Calculated properties

Within r²SCAN+U, Mn2Rb4Cs2O5 (111) (P42/mnm) (remark: may be polar) is found to have a γ_surf of 0.29 J m-2.

Within r²SCAN+U, TiPtO4 (110) (Cmmm) is found to have a γ_surf of 1.62 J m-2.

GaTi3Ge3TaO16 (110) (Cmmm) was studied in DFT (r2SCAN), where its γ_surf equals 1.02 J m-2.

Within DFT (r2SCAN), the (100) surface of LiBiSe2 (Fd-3m) is found to have a γ_surf of 0.30 J m-2.